Simulation summary

LiCo2Si (space group #225) by SCAN -> volume 10 Å³ per atom
Ta3In (space group Pm-3n), at 6 GPa by WC -> calculated band gap 0.0 eV
Ca2RhPt3 (space group R-3m), +4.5% shear strain between [1-100] and [0001] by WC -> calculated band gap 0.0 eV
RbPbH2 (space group #5) by HSE06 -> energy of formation 0.0 eV per atom
ScGaAl2N4 (space group #156), -1% strain applied along the [0001] axis by r2SCAN+D3(BJ)-ATM -> volume 11 Å³ per atom
CdHgZn2Te4 (space group #160) by SevenNet-0 (machine-learned potential) -> volume 33 Å³ per atom
ReFe2In (space group #225) by r2SCAN -> density of states within about 0.2 eV of the Fermi level 1.419 states/eV per atom, mean Fermi velocity 1.643 10⁵ m/s, spin polarisation near the Fermi level -28.00 %, largest spin moment on one atom 2.688 μB
RbTaSCl4 (space group C2), +2% biaxial strain in the (010) plane by HSE06 -> calculated smallest direct gap 3.615 eV
Rh2PdZn3 (space group #123) by PBEsol (remark: without LO-TO splitting) -> top optical phonon 231 cm⁻¹
LuRu2B2 (space group I4/mmm) by HSE06 -> volume 14 Å³ per atom
SnSiO4 (space group #82) by DD-RSH-CAM -> calculated smallest direct gap 8.223 eV
YTiPdCu (space group F-43m) by SevenNet-0 (machine-learned potential) (remark: without LO-TO splitting) -> top optical phonon 176 cm⁻¹